Calculated properties

| formula | space group | case | method | remark | result |
|---|---|---|---|---|---|
| a Si vacancy near the interface of SiO2 on Si0.75Ge0.25(110) strained to Si | - | 6.5 Å into the Si0.75Ge0.25 from interface 2, at a site bonded to 2 Ge + 2 Si | r²SCAN | one site in one model; a nearby site is lower; a lower state of another sort isn't counted; the same calculation in HSE06 missed its lab check | U_eff (q = -1) 0.36 eV |
| 4H-SiC | P63mc | Mg on Si's site next to interstitial O, 4H polytype, charge +1, spin 1/2, on the quasi-cubic site of Si, about C1 symmetry, nucleus: O with 1 C at 1.31 Å, 1 Si at 1.70 Å and 1 Mg at 1.99 Å, part of the defect, 2.96 Å from the atom with the most spin | DD-PBE0 on HSE06 geometries | - | electric quadrupole interaction constant eQV_zz/h of O-17 9.34 MHz; site spin magnetisation (Voronoi-cell integration) 0.000 electrons |
| the aqueous cleavage of the Hf-N bond of HfF3-NHHf(OH)3 (a cluster model of the oxidised surface of a nitride of Hf) by OH⁻ | - | 3 further explicit waters, etchant at 1 mol/L, hydrolysis | r²SCAN-D4/SMD//B3LYP-D4 | this method missed its lab check; includes the metal's uptake of water; the metal may hold too few waters; forms with a further bridge, which can be much lower, were left out | Gibbs free energy of the reactant complex relative to the separated reactants at 25 °C -245.8 kJ mol⁻¹; relative Gibbs free energy of the Hf–N cleavage TS at 25 °C (separated reactants = 0) -167.1 kJ mol⁻¹; ΔG of the product complex vs. separated reactants (25 °C) -263.6 kJ mol⁻¹ |
| bare (111)-oriented rhodium surface | - | surface Rh atom (bonded to 9 Rh, and to C and Hf of the adsorbate; 0.3 Å above the adsorbate-free surface's top heavy atom) beside intact adsorbed HfCp(NMe2)3, adsorbed at a surface density of 1.01 × 10¹⁴ per cm² | r²SCAN+rVV10 | partly dissociated, with a bond stretched by over 18% | Rh-Rh bond length (min) 2.65 Å; longest Rh–Rh bond length 2.83 Å; bond length between surface Rh and adsorbate C 2.18 Å; bond length between surface Rh and adsorbate Hf 2.62 Å |
| hydroxylated monoclinic HfO2(-111) slab carrying 2.3 terminal OH groups, 2.3 bridging OH groups and 2.3 H2O molecules per square nanometer of surface | - | N atom (in C8H26N4Zr; bonded to 2 C and Zr; one of 2 alike) of reacted Zr(NMe2)4 (turned into C8H26N4Zr (with H2 from the slab, on O)), adsorbed at a surface density of 0.76 × 10¹⁴ per cm² | HSE06 ΔSCF on r²SCAN+rVV10 geometries | its lab check passed, but had no case like this; other products may be lower | N 1s core-level binding energy (CLBE, from the surface's pre-adsorption vacuum level, aligned to one measured peak) 403.54 eV |
| regular Si-O bond near the interface of Si4O5N2 on Si(001) | - | 1.4 Å into the amorphous Si4O5N2 from interface 1, total charge 0, reaction: among the atoms of Si-O + H2, a step that breaks H-H and forms Si-H and O-H | HSE | one path at one site in one model; not checked against measurements | relative energy of the initial state (zero: separated neutral site and H2 gas molecule) 0.01 eV |
| aniline adsorbed on α-cristobalite SiO2(101) with 4.9 OCH3 per nm² | - | coverage 0.61 per nm², intact | HSE06-D3//r²SCAN+rVV10 | not checked against measurements; at best metastable, as a reacted form is lower in r2SCAN+rVV10 | energy of adsorption, negative when adsorption is favorable -0.66 eV |
| wurtzite gallium nitride | #186 | Li atom occupying a Ga lattice site, charge -2, C3v symmetry, local vibrational mode: the 7th highest of 7, in a phonon gap | r²SCAN | - | proportion of the vibrational mode's kinetic energy localised on the lithium of the defect 0.36; mode kinetic energy fraction on N at 2.03 Å from the defect's Li 0.20; fractional contribution of a nearby gallium atom to the kinetic energy of the mode (greater of 2 such contributions) 0.07; fractional contribution of a nearby gallium atom to the kinetic energy of the mode (lesser of 2 such contributions) 0.06; highest single-atom kinetic energy fraction of the mode among 3 N neighbors at 2.02 Å from the defect Li atom 0.04; kinetic energy distribution (KED) fraction for the 2nd most contributing of 3 N atoms located 2.02 Å from the defect Li 0.04 |
| reaction Ti(CH3)Cl3* → Ti(CH2)Cl3* + H* on Al-terminated Al3Ti(110) precovered with 17.1 H per nm² | - | slab area 1.4 × 10⁻¹⁴ cm² per cell | rev-vdW-DF2 | this method missed its lab check on clean surfaces' barriers; the search may have missed a lower arrangement of the layer; a lower path may have been missed | Ea from the adsorbed reactant 1.17 eV |
| otherwise H-covered Si(110) | - | those unreacted Ge-H bonds that were held in place (1 per cell) around the step SiH3* → SiH* + H2(g) (at two bonded surface atoms (Ge-SiH3 and Ge-H)), 1.3 nm² cell | finite-field PBEsol | not checked against measurements; the product may have lower forms; each bond is taken as a local mode | sum of the infrared intensities of their stretching vibrations after the step, for light polarized along the surface normal 11 km/mol |
| slab model of the monoclinic ZrO2 (-111) surface (P21/c, free-standing, 6 cation layers) | - | unpassivated, 44 Å² cell containing 1 Ca_Zr and 1 oxygen vacancy, dopants in the first cation layer at the surface | r²SCAN+rVV10 | not checked against measurements | mean effective coordination number (ECoN) of Ca 4.9; average bond length around calcium 2.307 Å; mean Bader charge qB of calcium 1.61 e; separation of the closest Ca–V_O pair 2.09 Å; average bond vector change in regions remote from the dopants 0.01 Å |
| adsorbate-free β-Si3N4(0001) | - | Cl atom (in Cl4Si2; bonded to Si, and to Si of the surface; Cl-Si 2.41 Å, Cl-surface Si 2.15 Å; one of 2 alike) of reacted Si2Cl6 (split into Cl4Si2 (on N and Si) and 2 × Cl (on Si)), adsorbed at a surface density of 0.67 × 10¹⁴ per cm² | HSE06 ΔSCF on r²SCAN+rVV10 geometries | its lab check passed, but had no case like this; the surface is metastable, as it has a lower form; other products may be lower | Cl 2p3/2 core-level binding energy (CLBE, from the surface's pre-adsorption vacuum level, aligned to one measured peak) 205.54 eV |
| formation of Hf(N(CH3)2)(CH3O)3 and SiH3OCH3 from Hf(CH3O)4 and SiH3N(CH3)2 by gas-phase ligand exchange | - | - | ωB97M-V//ωB97X-D3(BJ) | not checked against measurements | molar reaction enthalpy ΔrH at T = 298 K 31.7 kJ mol⁻¹; Gibbs free energy of reaction at 100 °C and 1 bar 26.2 kJ mol⁻¹; Gibbs free energy of reaction at 200 °C and 1 bar 24.5 kJ mol⁻¹; Gibbs free energy of reaction at 300 °C and 1 bar 22.7 kJ mol⁻¹; Gibbs free energy of reaction at 400 °C and 1 bar 20.8 kJ mol⁻¹ |
| wurtzite aluminum nitride | - | Zr–O defect pair (Zr_Al–O_N), charge -1, spin 1/2, about Cs symmetry, nucleus: Al with 3 N at 1.93 to 1.96 Å, 2.7 Å from the atom with the most spin | HSE | - | ²⁷Al CQ -10.8 MHz; η 0.39; site spin magnetisation (Voronoi-cell integration) 0.090 electrons; s-projected spin magnetization within the atom's PAW sphere -0.008 electrons; PAW-sphere p spin population of the atom 0.003 electrons; atomic d spin population ρd (PAW sphere) 0.011 electrons |
| reaction AlH2(dmap)* → AlH2* + dmap* on Al-terminated Ni2Al3(10-11) | - | dmap: 1-dimethylamino-2-propoxide | r²SCAN+rVV10//rev-vdW-DF2 | this method puts whole depositions too far uphill | ΔE of reaction with adsorbates at infinite separation 0.37 eV |
| W(110), with half a layer of O in threefold hollows (2×1) | - | Mo atom (in F5Mo; bonded to 5 F, and to O of the surface) of reacted MoF6 (split into F5Mo (on O and W) and F (on W)), coverage 0.88 per nm² | PBEsol ΔSCF on r²SCAN+rVV10 geometries | its lab check passed, but had no case like this; its calibration, in a metal, may not carry over; other products may be lower; less sure for a transition metal in a compound | Mo 3d5/2 core-level binding energy (CLBE, Fermi-level reference, aligned to one measured peak) 230.32 eV |
| hydroxyl-terminated β-Ga2O3(010), 5.8 terminal OH and 5.8 bridging OH per nm² | - | reaction O-H* + Ti(OiPr)4 → O-Ti(OiPr)3* + iPrOH (first ligand exchange), slab model with a 1.37 nm² lateral cell | r²SCAN+rVV10 | - | length of the newly formed Ti-O bond in the product 2.01 Å |
| O2 on the bare ruthenium (10-10) surface | - | molecular adsorption, coverage 1.09 nm⁻² | r²SCAN+rVV10 | this method missed its lab check; at best metastable, as a reacted form is lower in r2SCAN+rVV10 | energy of adsorption, negative when adsorption is favorable -2.13 eV |
| gas-phase dissociative electron attachment e⁻ + GeCpMe3 → GeCpMe2⁻ + CH3 | - | - | PBE0-D3(BJ)//ωB97X-D3(BJ) | not checked against measurements | thermodynamic threshold energy at 0 K 1.65 eV |
| AlFI on the Al-terminated (110) surface of D0₂₃ ZrAl3 | - | - | optB88-vdW//rev-vdW-DF2 | the same calculation in rev-vdW-DF2 missed its lab check | formation energy ΔEf with respect to solid aluminum and gaseous HF, HI and H2 -3.86 eV |
| the gas-phase protolysis Ti(N(CH3)2)2Cl2 + HCl → Ti(N(CH3)2)Cl3 + HN(CH3)2 | - | - | PBE0-D3(BJ)//ωB97X-D3(BJ) | the same calculation in ωB97M-V missed its lab check on activation energies | 298 K activation enthalpy for the singlet channel measured from the separated-reactant asymptote -23.7 kJ mol⁻¹ |
| vapor-phase protolysis VOCl3 + (CH3)2NNH2 -> VO(CH3N(CH3)NH)Cl2 + HCl | - | - | ωB97M-V//ωB97X-D3(BJ) | - | Eckart tunnelling factor κ at 100 °C for the highest TS 1; Eckart tunnelling factor κ at 200 °C for the highest TS 1; Eckart tunnelling factor κ at 300 °C for the highest TS 1; Eckart tunnelling factor κ at 400 °C for the highest TS 1 |
| bare GaSb(110) surface | - | reaction Mg (adatom) + Ga (top layer) → Mg (top layer) + Ga (adatom) (incorporation of an adatom), slab model with a 1.58 nm² lateral cell | r²SCAN+rVV10 | - | average distance from the top-layer Mg atom to its bonded host neighbors 2.79 Å |
| amorphous In-Zn oxide (In:Zn = 2:1) | - | In atom (bonded to 6 O at 2.13 to 2.38 Å), defect-free, quenched sample 5 | HSE06 on r²SCAN geometries | such values missed their lab check, which had only other elements; a learned potential made the glass | ¹¹⁵In NQCC (C_Q) 131 MHz |
| disilicon dinitride oxide | - | struck N lattice atom, sinoite structure, axes c < b < a, PKA bonded to 3 Si, 200-atom supercell, 0 K, recoil about 3° off [001] and 63° from the nearest bond direction, impact parameter 0.2 Å to the N atom 4.8 Å ahead | r²SCAN molecular dynamics | - | maximum kinetic energy of any atom other than the PKA at a recoil energy of 11.9 eV 0.7 eV; maximum kinetic energy of any atom other than the PKA at a recoil energy of 14.3 eV 1.1 eV; maximum kinetic energy of any atom other than the PKA at a recoil energy of 17.2 eV 1.4 eV; maximum kinetic energy of any atom other than the PKA at a recoil energy of 20.6 eV 2.7 eV; maximum kinetic energy of any atom other than the PKA at a recoil energy of 24.8 eV 4.9 eV; maximum kinetic energy of any atom other than the PKA at a recoil energy of 29.7 eV 7.9 eV |
| YAl3N4 | #8 | Nb atom occupying an Al lattice site, atomically ordered alloy, substitution at the 2a Wyckoff site, 4 neighbouring N atoms, average site–N distance 1.95 Å | r²SCAN with HSE06 band edges | - | zero-phonon line energy E_ZPL for capture of a hole by the defect with charge +1 2.52 eV; Franck-Condon shift dFC for capture of a hole by a center of charge +1 0.79 eV; mean energy of the phonons coupled to hole capture by a centre of charge +1 75 meV; lower limit on the Huang–Rhys factor for hole capture by a center of charge +1 10.6; classical activation barrier to radiationless hole capture at a centre of charge +1 0.94 eV; emission bandwidth at room temperature for hole capture by a center of charge +1 0.61 eV |
| dissociation of adsorbed SiH4 into adsorbed SiH3 and H on the Ta-covered, Si-terminated TaSi2(10-12) surface (17.7 Ta nm⁻²) | - | slab area 1.53 × 10⁻¹⁴ cm² per cell | harmonic transition-state theory on rev-vdW-DF2 | this method missed its lab check on clean surfaces' barriers; an adsorbed state may be short-lived; it may split as it lands; the layer has a lower arrangement that the search missed | log10 of the forward rate coefficient in s⁻¹ at 200 °C 13.0; log10 of the forward rate coefficient in s⁻¹ at 300 °C 13.0; log10 of the forward rate coefficient in s⁻¹ at 400 °C 13.0 |
| self-trapped holes (a peroxide at charge +2) in amorphous InGaZnO4 of low density (5.53 g/cm³) | - | on atoms within a few Å of an O site at the valence band maximum, originally bonded to Ga at 1.95 Å, Zn at 1.97 Å, Zn at 2.04 Å and Zn at 2.08 Å, Fermi level at the CBM, relative to the perfect film | HISS | a learned potential made the glass; not checked against measurements, and a related check on crystals missed; one site in one model | defect formation energy, q = +2 3.51 eV |
| decomposition of SiH3CH3* to CH3* + SiH3* on C54-structured TiSi2(111) with Si termination and a precoverage of 17.6 Ti/nm² | - | slab area 1.36 × 10⁻¹⁴ cm² per cell | optB88-vdW//rev-vdW-DF2 | the same calculation in rev-vdW-DF2 missed its lab check on clean surfaces' barriers; the barrier may be far too high, as the path may not begin at the reactant's lowest pose; the program warned about an electronic state; the path may rise further; only an estimate, as no saddle converged; further bonds break past the saddle | transition-state energy referenced to the vapor-phase reactant -0.53 eV |
| clean cubic TaN(100) in a distorted geometry | - | F atom (bonded to C, and to Ta of the surface) of intact adsorbed hexafluorobutadiene, adsorbed at a surface density of 0.65 × 10¹⁴ per cm² | r²SCAN on r²SCAN+rVV10 geometries | the thin slab distorts; the surface is metastable, as it has a lower form; at best metastable, as a reacted form is lower | ground-state Bader charge of F -0.66 e; Bader charge of F with the core hole (hole charge included) -0.01 e; gain in QTAIM electron population of the adsorbate due to the core hole (exaggerates the charge transfer) 0.59 |
| diffusion of the interstitial H along the coincidence interface of Al3Sc(111) with N-terminated TiN(111) | - | lattices matched 1:4 by surface cells, in-plane rotation 0°, TiN lattice strained to fit by -3.4% and -3.4% | r²SCAN | this method missed its lab check; an idealized interface | ΔEm ([10-1]) 0.76 eV; ΔEm ([-12-1]) 0.76 eV; migration barrier along the easiest direction, referenced to bulk 0.60 eV; migration barrier in the easiest direction minus the bulk's, plus the segregation energy -0.30 eV |
| cleavage of the Al–O bond by HCl in water for the AlCl2(H2O)-OAl(OH)2(H2O) cluster model of Al2O3 | - | with 3 extra waters treated explicitly, 1 mol L⁻¹ preassembled etchant, metal first coordinates the incoming group | r²SCAN-D4/SMD//B3LYP-D4 | this method missed its lab check; the change with temperature is unreliable; the metal has fewer neighbors than in many solids, so may react far more easily than its film; the metal may hold too few waters; ωB97M-V's barriers on metals are below measured ones; forms with a further bridge, which can be much lower, were left out | per-bond log10 TST rate (rate in s⁻¹) for 1 M preassociated etchant at T = 80 °C 3.0 |